1. HfZr₂Ti₂N₅ (hafnium zirconium titanium nitride) (space group Immm, orthorhombic), (010) surface plane, 8.9 Å thick: hybrid DFT (HSE06) calculated band gap 0.00 eV
2. BaAgSi (barium silver silicide) (space group P6₃/mmc, hexagonal), (112̄0) surface plane, 10.9 Å thick: DFT (PBEsol) calculated band gap 0.00 eV
3. phosphorus pentabromide (space group Pbcm, orthorhombic), (001) surface plane, 8.4 Å thick: hybrid DFT (HSE06) calculated band gap 2.57 eV
4. Mn2Pd12BiSb (space group I4/mmm): DFT (r2SCAN) calculated band gap 0.00 eV